Computed values

compound; symmetry; system; method; remark; result
InB3N3As; P3m1; -; DFT-PBEsol; -; bulk modulus 56 GPa
strontium zinc germanide Sr2Zn3Ge; R-3m; -; optB88-vdW; -; formation energy per atom -0.36 eV atom⁻¹
Zr5Al intermetallic; Cmmm; -; PET-OMat-S (machine-learned potential); without LO-TO splitting; ω_max(Γ) 237 cm⁻¹
magnesium cadmium mercury telluride Mg2Cd2HgTe5; R3m; at 3 GPa; PET-MAD-S 1.6 (machine-learned potential); without LO-TO splitting; ω_max(Γ) 304 cm⁻¹